GGA-PBEsol run on NiSn (No. 194), ε_[0001] = +0.75%, uniaxial finished: lowest ω_opt(Γ) (< 0 if imaginary) = 137.9 cm⁻¹